Calculated properties

| formula | theory | remark | ΔE (surface-bond-breaking vs lowest-energy intact configuration) [eV] |
|---|---|---|---|
| Mn6 cluster on Al(111) | r2SCAN+rVV10 | this method missed its lab check; reactions weren't searched for, so a lower one may exist | -1.83 |
| cluster of 3 Al atoms on Si(111) terminated by a single H on each top Si atom | r2SCAN+rVV10 | this method missed its lab check; reactions weren't searched for, so a lower one may exist | -2.34 |
| supported Re_4 on the bare CoSi2(111) surface terminated by the Si-Co-Si trilayer | r2SCAN+rVV10 | this method missed its lab check; reactions weren't searched for, so a lower one may exist | -1.27 |